{"compound": "orthorhombic lithium magnesium nitride", "system": "-4.5% biaxial strain in the (100) plane, other dimensions held", "method": "GGA-PBEsol", "εs": 10}
{"compound": "barium selenide", "space_group": "Fm-3m", "system": "on the lattice of BaTe", "method": "r²SCAN", "εs": 23}
{"compound": "CsNaI2", "space_group": "P-3m1", "method": "GGA-PBE", "εs": 8}
{"compound": "wurtzite BAs", "space_group": "P63mc", "method": "GGA-PBEsol", "εs": 10}